{"compound": "W₄TeS₇", "system": "2D sheet", "method": "PBEsol", "remark": "doubtful", "EA [eV]": 5.54}
{"compound": "Ge₂AsP", "system": "Si_As center (site 3 of 3) in a sheet, with 11.1% silicon", "method": "HSE03", "remark": "doubtful", "EA [eV]": 4.78}
{"compound": "monoclinic GePtS₂Se₂", "space_group": "P2/m, #10", "system": "2D sheet, number of layers: 2", "method": "r2SCAN+rVV10", "EA [eV]": 4.94}
{"compound": "CaAsTe3", "space_group": "R-3", "system": "sheet, 1 layer", "method": "PBE+D3(BJ)", "EA [eV]": 4.70}
{"compound": "Ge₃H", "system": "2D sheet", "method": "HSE06", "EA [eV]": 3.97}
{"compound": "orthorhombic Sn₃ZnO₄", "space_group": "Pmm2, #25", "system": "2D sheet, 1 layer thick", "method": "PBE+D3(BJ)", "remark": "doubtful", "EA [eV]": 2.36}
{"compound": "InSb (indium antimonide)", "system": "(110) slab, thickness ≈ 14 Å, P substituted for the outermost Sb", "method": "LDA", "EA [eV]": 4.59}
{"compound": "rhombohedral antimony triiodide", "space_group": "R-3, #148", "system": "2D sheet, 1 layer thick", "method": "PBE+D3(BJ)", "EA [eV]": 3.89}
{"compound": "thortveitite-type magnesium pyroarsenate(110) slab", "system": "15.5 Å slab", "method": "r2SCAN", "remark": "doubtful: the cells may differ in a second way, such as a distortion that only some of them made, so their differences needn't come from the stated change", "EA [eV]": 4.26}
{"compound": "monoclinic AlCl₃ (aluminium chloride)", "space_group": "C2/m, #12", "system": "2D sheet, number of layers: 4", "method": "LDA", "EA [eV]": 2.38}
{"compound": "monoclinic CaMgC₄(010) slab", "space_group": "Cm, #8", "system": "3.7 Å slab", "method": "HSE06@PBE", "EA [eV]": 2.93}
{"compound": "cubic ZrPtGe(110) slab", "space_group": "F-43m, #216", "system": "10.8 Å slab", "method": "PBE", "EA [eV]": 3.83}